tetragonal Ga5Mn2 [#127]; r2SCAN; formation energy: -0.16 eV/atom
orthorhombic Al2S4Sr [#66]; OFR2; volume: 23.0 Å³/atom